La8Bi3Te4Se (R-3m), neutral Se antisite on the Te site (Se_Te) (site 1 of 2), supercell of 32 atoms by r2SCAN -> average DOS within approximately ±0.4 eV of the Fermi level 0.569 states/eV per atom